Simulation summary

With PET-OMat-S (machine-learned potential), we obtain for Li2SiSe3 (space group Cc, #9) (remark: without LO-TO splitting) a highest zone-center phonon of 460 cm-1.